Q: What does rev-vdW-DF2 give for BSb (space group P4/nmm, tetragonal)?
A: The energy of formation is 0.90 eV/atom.

Task: estimate the r2SCAN meta-GGA result for InGa3Sb4 (space group P3m1).
Answer: energy of formation -0.20 eV/atom

Q: What does MACE-MPA-0 (machine-learned potential) give for Pt$_2$NaS$_3$ (space group R$\bar{3}$m, rhombohedral)?
A: The energy of formation is -0.62 eV/atom.

Task: estimate the DFT (PBEsol) result for SnGe2Te3 (space group Immm).
Answer: energy of formation -0.14 eV/atom

Task: estimate the r2SCAN meta-GGA result for MoSiC2 (space group P63mc).
Answer: energy of formation 0.22 eV/atom

Task: estimate the DFT (PBEsol) result for Sr$_2$SbF (space group P4/mmm, tetragonal).
Answer: energy of formation -2.08 eV/atom

Task: estimate the PET-OMAD-S (machine-learned potential) result for ScBN$_2$ (space group P3m1, trigonal).
Answer: energy of formation -0.84 eV/atom

Task: estimate the DFT (PBEsol) result for SnSi$_4$CGe$_4$ (space group Cm, monoclinic).
Answer: energy of formation 0.19 eV/atom

Task: estimate the DFT (PBEsol) result for CuCoNi2 (space group F-43m).
Answer: energy of formation 0.16 eV/atom

Q: What does DFT-LDA give for Li2NaAs (space group Fm-3m)?
A: The energy of formation is -0.65 eV/atom.

Task: estimate the DFT (PBEsol) result for WGe$_2$O$_6$ (space group C222, orthorhombic) (remark: doubtful: it includes the strain energy of another functional's geometry).
Answer: energy of formation -1.49 eV/atom

Task: estimate the PBE+D3(BJ) result for Sb$_2$OSeTe (space group R3m, rhombohedral).
Answer: energy of formation -0.39 eV/atom